Simulation summary

We ran r²SCAN+rVV10 on Mg5Be7As8 in #6 and found that its enthalpy of formation is -0.46 eV atom⁻¹. When HfNb2S in #129 is calculated with r2SCAN, the enthalpy of formation is -0.78 eV atom⁻¹. When K2NaMnH6 in #225 is calculated with r2SCAN, the enthalpy of formation is -0.24 eV atom⁻¹. When ZrTiGe2N5 in #11 is calculated with r2SCAN, the enthalpy of formation is -0.92 eV atom⁻¹. We ran r2SCAN on YMn4Sn in #216 and found that its enthalpy of formation is -0.11 eV atom⁻¹. When Pt2In2Te5 in P-3m1 is calculated with r²SCAN+rVV10, the enthalpy of formation is -0.42 eV atom⁻¹. We ran r2SCAN on VReOsGe in #216 and found that its enthalpy of formation is -0.12 eV atom⁻¹. We ran HSE06 on TiSi7C8 in P3m1 and found that its enthalpy of formation is -0.21 eV atom⁻¹. When LiBe4H4(BH4)5 in P-4 is calculated with r2SCAN, the enthalpy of formation is -0.14 eV atom⁻¹. When MgGaAt5 in #12 is calculated with r²SCAN+rVV10, the enthalpy of formation is -0.60 eV atom⁻¹. When K3SrNb2Mo2O12 in Fdd2 is calculated with r2SCAN, the enthalpy of formation is -2.62 eV atom⁻¹. When WMn3Al4Si4 in C2/m is calculated with r2SCAN, the enthalpy of formation is -0.25 eV atom⁻¹.